DFT results

Si-H/NH-terminated β-Si3N4(0001) (6.0 and 6.0 nm⁻², respectively), reaction Si-H* + Hf(NMe2)4 → Si-NMe2* + HfH(NMe2)3 (Hf(NMe2)4 = tetrakis(dimethylamido)hafnium), in-plane cell area 1.50 nm², pressure of the gas 10 Pa / transition-state theory on rev-vdW-DF2//r2SCAN+rVV10 (remark: this method missed its lab check on sticking probabilities; with estimated vibrations) / log10 of the site-normalized net reaction rate in s⁻¹ at 150 °C, with competing channels neglected -15.8 / log10 of the site-normalized net reaction rate in s⁻¹ at 250 °C, with competing channels neglected -14.2 / log10 of the site-normalized net reaction rate in s⁻¹ at 350 °C, with competing channels neglected -13.0 / log10 of the site-normalized net reaction rate in s⁻¹ at 450 °C, with competing channels neglected -12.2
OH-terminated amorphous Al2O3 (7.2 OH nm⁻²), reaction O-H* + InMe3 → O-InMe2* + CH4 (InMe3 = trimethylindium) at a full inhibitor layer of aniline (bound by aniline + OH* → C6H6N* + H2O; 4.5 per nm²), in-plane cell area 1.11 nm², pressure of the gas 10 Pa / transition-state theory on ωB97M-V//r2SCAN+rVV10 (remark: not checked against measurements; one patch of a glass that a learned potential made; the slab has a lower form; with estimated vibrations) / log10 of the site-normalized net reaction rate in s⁻¹ at 150 °C, with competing channels neglected -13.3 / log10 of the site-normalized net reaction rate in s⁻¹ at 250 °C, with competing channels neglected -11.4 / log10 of the site-normalized net reaction rate in s⁻¹ at 350 °C, with competing channels neglected -10.0
bare Cu(111) slab, reaction C4H11O3Si* + H2O → Si(nBu)(OH)3 + OH* at a full inhibitor layer of butyltrihydroxysilane (bound by Si(nBu)(OH)3 → SiC4H11O3* + ½ H2; 5.4 per nm²), in-plane cell area 1.48 nm², pressure of the gas 10 Pa / transition-state theory on optB88-vdW//r2SCAN+rVV10 (remark: r2SCAN+rVV10 missed its lab check on layers' densities and losses; a higher saddle may lie on the way; a lower path may exist) / log10 of the site-normalized net reaction rate in s⁻¹ at 150 °C, with competing channels neglected -9.3 / log10 of the site-normalized net reaction rate in s⁻¹ at 250 °C, with competing channels neglected -5.7 / log10 of the site-normalized net reaction rate in s⁻¹ at 350 °C, with competing channels neglected -3.2 / log10 of the site-normalized net reaction rate in s⁻¹ at 450 °C, with competing channels neglected -1.9
OH-terminated amorphous SiO2 (4.1 OH nm⁻²), reaction O-H* + HfCl4 → O-HfCl3* + HCl at a full inhibitor layer of (dimethylamino)dimethyl(3,3,3-trifluoropropyl)silane (bound by SiMe2(C2H4CF3)(NMe2) + H* → SiC5H10F3* + C2H7N; 2.1 per nm²), less one molecule per cell,, in-plane cell area 1.45 nm², pressure of the gas 10 Pa / transition-state theory on ωB97M-V//r2SCAN+rVV10 (remark: not checked against measurements; one patch of a glass that a learned potential made; the slab has a lower form; with estimated vibrations) / log10 of the site-normalized net reaction rate in s⁻¹ at 150 °C, with competing channels neglected 2.8 / log10 of the site-normalized net reaction rate in s⁻¹ at 250 °C, with competing channels neglected 2.1 / log10 of the site-normalized net reaction rate in s⁻¹ at 350 °C, with competing channels neglected 1.6
bare Ru(0001), reaction Ru(tmm)(CO)3 → C7H5O3Ru* + H* (by C-H scission; Ru(tmm)(CO)3 = tricarbonyl(trimethylenemethane)ruthenium) at a full inhibitor layer of octylphosphonic acid (bound by OctPO3H2 → PC8H18O3* + ½ H2; 5.7 per nm²), less one molecule per cell,, 1.57 nm² cell, gas at 10 Pa / transition-state theory on rev-vdW-DF2//r2SCAN+rVV10 (remark: not checked against measurements; from a constrained structure, not a true saddle; the final products' energy is unknown; the reference layer relaxed to a lower form; with estimated vibrations) / log10 of the site-normalized net reaction rate in s⁻¹ at 150 °C, with competing channels neglected -38.9 / log10 of the site-normalized net reaction rate in s⁻¹ at 250 °C, with competing channels neglected -31.7 / log10 of the site-normalized net reaction rate in s⁻¹ at 350 °C, with competing channels neglected -26.8
clean TiN(100) surface, reaction [C4H7O]* + Mo(CO)6 → [C4H7O]Mo(CO)5* + CO at a full inhibitor layer of butanal (bound by butanal → C4H7O* + ½ H2; 5.6 per nm²), in-plane cell area 1.78 nm², pressure of the gas 10 Pa / transition-state theory on optB88-vdW//r2SCAN+rVV10 (remark: not checked against measurements; an unconfirmed saddle; the separated products may be too high; with estimated vibrations) / log10 of the site-normalized net reaction rate in s⁻¹ at 150 °C, with competing channels neglected -25.6 / log10 of the site-normalized net reaction rate in s⁻¹ at 250 °C, with competing channels neglected -21.1 / log10 of the site-normalized net reaction rate in s⁻¹ at 350 °C, with competing channels neglected -18.0
amorphous HfO2 with 6.7 OH per nm², reaction [C4H9S]* + ZrCp(NMe2)3 → NMe2* + [C4H9S]Zr(C5H5)(NMe2)2 (ZrCp(NMe2)3 = (cyclopentadienyl)tris(dimethylamido)zirconium) at a full inhibitor layer of butanethiol (bound by BuSH + OH* → C4H9S* + H2O; 3.3 per nm²), less one molecule per cell,, 1.19 nm² cell, gas at 10 Pa / transition-state theory on rev-vdW-DF2//r2SCAN+rVV10 (remark: not checked against measurements; in the adsorbed product the ligand only bridges to the surface; no saddle was found; one patch of a glass that a learned potential made; the products lie above the transition state; with estimated vibrations) / log10 of the site-normalized net reaction rate in s⁻¹ at 150 °C, with competing channels neglected -10.0 / log10 of the site-normalized net reaction rate in s⁻¹ at 250 °C, with competing channels neglected -7.4 / log10 of the site-normalized net reaction rate in s⁻¹ at 350 °C, with competing channels neglected -5.7
bare W(110) slab, reaction [C5H4N]* + Mo(cht)(CO)3 → [C5H4N]Mo(cht)(CO)2* + CO (Mo(cht)(CO)3 = tricarbonyl(cycloheptatriene)molybdenum) at a full inhibitor layer of pyridine (bound by pyridine → C5H4N* + ½ H2; 4.7 per nm²), in-plane cell area 1.48 nm², pressure of the gas 10 Pa / transition-state theory on rev-vdW-DF2//r2SCAN+rVV10 (remark: not checked against measurements; a higher saddle may lie on the way; a spectator ligand has slipped on or left its metal; an unconfirmed saddle; with estimated vibrations) / log10 of the site-normalized net reaction rate in s⁻¹ at 150 °C, with competing channels neglected -30.5 / log10 of the site-normalized net reaction rate in s⁻¹ at 250 °C, with competing channels neglected -25.6 / log10 of the site-normalized net reaction rate in s⁻¹ at 350 °C, with competing channels neglected -22.2
amorphous MoO3 with 4.1 OH/nm² (model of the native oxide on Mo), reaction O-[C3H9Si]* + Ru(EtCp)2 → O-Ru(EtCp)* + [C3H9Si]EtCp (Ru(EtCp)2 = bis(ethylcyclopentadienyl)ruthenium) at a full inhibitor layer of (dimethylamino)trimethylsilane (bound by SiMe3(NMe2) + H* → SiC3H9* + C2H7N; 2.7 per nm²), less one molecule per cell,, in-plane cell area 1.46 nm², pressure of the gas 10 Pa / transition-state theory on rev-vdW-DF2//r2SCAN+rVV10 (remark: not checked against measurements; a lower path may exist; a structure isn't fully relaxed; from a constrained structure, not a true saddle; its electronic state is in doubt; one patch of a glass that a learned potential made; the final products' energy is unknown; with estimated vibrations) / log10 of the site-normalized net reaction rate in s⁻¹ at 150 °C, with competing channels neglected -57.6 / log10 of the site-normalized net reaction rate in s⁻¹ at 250 °C, with competing channels neglected -46.8 / log10 of the site-normalized net reaction rate in s⁻¹ at 350 °C, with competing channels neglected -39.4
hydroxylated monoclinic ZrO2(-111), with 4.5 bridging OH per nm², reaction Ru(cymene)(chd) → Ru(cymene)* + chd (Ru(cymene)(chd) = (1,3-cyclohexadiene)(p-cymene)ruthenium), 1.33 nm² cell, gas at 10 Pa / transition-state theory on rev-vdW-DF2//r2SCAN+rVV10 (remark: this method missed its lab check on sticking probabilities; a higher saddle may lie on the way; a lower path may exist; an approximate top, which may be no true saddle; crowded by its periodic images; other bonds change too) / log10 of the site-normalized net reaction rate in s⁻¹ at 150 °C, with competing channels neglected -19.5 / log10 of the site-normalized net reaction rate in s⁻¹ at 250 °C, with competing channels neglected -15.9 / log10 of the site-normalized net reaction rate in s⁻¹ at 350 °C, with competing channels neglected -13.4 / log10 of the site-normalized net reaction rate in s⁻¹ at 450 °C, with competing channels neglected -11.6
OH-terminated amorphous TiO2 (4.1 OH nm⁻²), reaction O-[C3H9Si]* + TiCl4 → O-TiCl3* + [C3H9Si]Cl at a full inhibitor layer of (dimethylamino)trimethylsilane (bound by SiMe3(NMe2) + H* → SiC3H9* + C2H7N; 3.4 per nm²), less one molecule per cell,, in-plane cell area 1.46 nm², pressure of the gas 10 Pa / transition-state theory on ωB97M-V//r2SCAN+rVV10 (remark: not checked against measurements; one patch of a glass that a learned potential made; with estimated vibrations) / log10 of the site-normalized net reaction rate in s⁻¹ at 150 °C, with competing channels neglected -3.4 / log10 of the site-normalized net reaction rate in s⁻¹ at 250 °C, with competing channels neglected -2.6 / log10 of the site-normalized net reaction rate in s⁻¹ at 350 °C, with competing channels neglected -2.3